DFT results

[r2SCAN with HSE06 band edges] α-quartz silicon dioxide, Y-on-Si substitution (remark: a further charge may be stable; this method missed its lab check): highest stable charge = 1 e, lowest stable charge = -1 e
[DD-RSH-CAM] silicon-I, interstitial Ta atom (remark: a lower state may be missing; a charge may not be stable; this method missed its lab check): highest stable charge = 2 e
[DD-RSH-CAM] anatase titania, H-on-O substitution (remark: a further charge may be stable; this method missed its lab check): highest stable charge = 1 e, lowest stable charge = 0.00 e
[DD-RSH-CAM] tellurantimony (antimony tritelluride), Sn-on-Te substitution, Wyckoff position 6c, coordinated by 3 Sb at an average distance of 3.00 Å (remark: a lower state may be missing; a further charge may be stable; this method missed its lab check): highest stable charge = 0.00 e, lowest stable charge = -2 e